DFT results

Al₄NP₃ in P4̄m2, No. 115 was studied in PBEsol+D3, where its calculated direct gap E_g,dir equals 0.989 eV.

Within DD-RSH-CAM, Ba2STe in R-3m is found to have a calculated direct gap E_g,dir of 3.110 eV.

CsHg₂RbS₄Tl₂ in P2, No. 3 was studied in hybrid DFT (HSE06), where its calculated direct gap E_g,dir equals 2.238 eV.

COS (carbonyl sulfide) in R3m, No. 160 (at 1.5 GPa) was studied in HSE06+D3, where its calculated direct gap E_g,dir equals 6.077 eV.